First-principles data

[r2SCAN+U] FeNaF₄ (space group P-1, no. 2): net spin moment = 0.3 μB per atom
[r2SCAN meta-GGA] Ni₃YB₂ (space group P6/mmm, no. 191): net spin moment = 0.0 μB per atom
[r2SCAN meta-GGA] Ga₂ZnIr (space group P4₂/mnm, no. 136): net spin moment = 0.0 μB per atom
[r2SCAN+rVV10] AuAgS (space group Cc, no. 9): net spin moment = 0.0 μB per atom
[DFT (PBE)] AlNi₄Mn (space group Cmcm, no. 63): net spin moment = 0.7 μB per atom
[r2SCAN+rVV10] InCs₂SbI₆ (space group Fm-3m, no. 225): net spin moment = 0.0 μB per atom
[r2SCAN+rVV10] VMnZnCuSe₄ (space group I-4, no. 82): net spin moment = 0.9 μB per atom
[r2SCAN meta-GGA] PtNiCa₂ (space group Fm-3m, no. 225): net spin moment = 0.0 μB per atom
[r2SCAN meta-GGA] Li2LaScO4 (space group I-4m2): net spin moment = 0.0 μB per atom
[r2SCAN meta-GGA] CeCo2Ni3 (space group Cmmm): net spin moment = 0.5 μB per atom
[DFT (PBEsol)] Tl₃Na (space group Pm-3m, no. 221): net spin moment = 0.0 μB per atom
[DFT (PBEsol)] V₂TiH₆ (space group I4/mmm, no. 139): net spin moment = 0.0 μB per atom
[rev-vdW-DF2] Sc₂TlAsSe₂ (space group P-3m1, no. 164): net spin moment = 0.0 μB per atom
[r2SCAN meta-GGA] Re₂Y₂O₇ (space group Fd-3m, no. 227): net spin moment = 0.0 μB per atom
[r2SCAN meta-GGA] Nb₄Ti₅P (space group Cmcm, no. 63): net spin moment = 0.0 μB per atom
[r2SCAN meta-GGA] Au₂Pd₆B (space group P-3m1, no. 164): net spin moment = 0.0 μB per atom